First-principles data

At the PBEsol on HSE06 geometries level, the aluminum vacancy paired with an oxygen-for-nitrogen substitution (V_{Al}–O_{N}) in wurtzite aluminium nitride (space group P6₃mc) (charge 0, spin 1, about Cs symmetry, nucleus: Al with 4 N at 1.87 to 1.89 Å, 1.87 Å from the atom with the most spin, mean of 2 alike, the lower in isotropic coupling's size of 2 such) (remark: the isotropic part lacks core polarization) shows an isotropic ²⁷Al hyperfine coupling a of -10.7 MHz and an axial ²⁷Al hyperfine coupling b (A∥ = a + 2b) of 0.35 MHz.
At the PBEsol on HSE06 geometries level, a nitrogen-for-oxygen substitution paired with a carbon-for-oxygen substitution (N_{O}–C_{O}) in alpha-aluminium oxide (charge +1, spin 1, about C1 symmetry, nucleus: Al with 5 O at 1.86 to 1.98 Å and 1 N at 1.96 Å, 2.76 Å from the atom with the most spin) (remark: the ground state is unsure; the isotropic part lacks core polarization) shows an isotropic ²⁷Al hyperfine coupling a of 42.1 MHz and an axial ²⁷Al hyperfine coupling b (A∥ = a + 2b) of 3.04 MHz.